Calculated properties

Crystal	Space group	Theory	V/N [A^3/atom]
YCoIr4	Cmmm	GGA-PBEsol	16
W2S3Te	P2/m	MACE-MPA-0+D3(BJ) (machine-learned potential)	19
monoclinic ScHfAu$_{4}$	C2/m	GGA-PBEsol	18
hexagonal MgCN$_{2}$	P6$_{3}$/mmc	PET-OMAD-S (machine-learned potential)	11